Simulation summary

Boltzmann equation in PET-MAD, on a structure that the potential relaxed and DFT didn't predicts that Ga3N2O3Sc (space group P6_3/mmc) (temperature: 300, grain: 20) has a share of the lattice thermal conductivity that is tunnelling between modes at 300 K by the Boltzmann equation in a learned potential of 2 %, a share of the heat-carrying phonons' scattering that is by four-phonon collisions at 300 K by the Boltzmann equation in a learned potential of 5 %, a free path beyond which half of the heat is carried at 300 K by the Boltzmann equation in a learned potential of 67.5 nm and a mean lattice thermal conductivity in grains of 20 nm at 300 K by the Boltzmann equation in a learned potential of 7.74 W/(m K).